Computed values

Within r2SCAN meta-GGA, Pb4SnSe4Te in R-3m (remark: doubtful) is found to have an electron effective mass of 0.15 m₀. WIrRh in P21/m, No. 11 was studied in HISS, where its N(E) within ~0.2 eV of E_F equals 0.433 states/eV per atom. Within PET-OMat-S (machine-learned potential), Ti3MoC4(100) surface in I4/mmm, No. 139 (6.4 Å slab) is found to have a γ_surf of 1.4 J/m². A neutral silicon monovacancy (6-fold site) in Y2Au2Si3 in P21/m, No. 11 (vs. pure elements, 28 atoms/cell) was studied in r2SCAN+SOC (remark: doubtful: it includes the strain energy of another functional's geometry), where its defect formation enthalpy ΔH_f equals 0.8 eV. Within TASK, AgHS(110) surface in Ama2, No. 40 (10.8 Å slab) is found to have an ionisation energy of 5.4 eV. Within r2SCAN meta-GGA, a neutral Ru-on-Pt antisite (next to 8 Pt and 4 Ru) in Ru4Pt3 in I4/mmm (35-atom cell, Ru-rich) is found to have a defect formation enthalpy ΔH_f of 0.4 eV. Experiment gives undoped ZnO (P63mc) a band gap of 3.2 eV (300 K). Zinc-site palladium in ZnO (zinc(II) oxide) (on 1 of 18 sublattice sites) was studied in r2SCAN+rVV10 (remark: doubtful: the run may have ended in a false, metastable or unconverged electronic or spin state), where its theoretical largest energy gap near the Fermi level equals 0.679 eV and its theoretical energy gap between occupied and unoccupied states equals 0.000 eV. SrCaAu2Zn2(11-20) surface in P-3m1, No. 164 (4.5 Å slab) was studied in HSE06 hybrid DFT (remark: doubtful: it includes the strain energy of another functional's geometry), where its γ_surf equals 0.8 J/m².